tetragonal Pb2SSe (P-4m2, no. 115); HSE06; volume 38.1 Å³/atom
tetragonal CaNbNO2 (P4mm, no. 99); r2SCAN; lattice constant a 3.818 Å; lattice constant c 4.707 Å; density 4.331 g/cm³; mean distance to the nearest neighbour 2.003 Å; mean distance from Ca to its 8 nearest neighbours 2.625 Å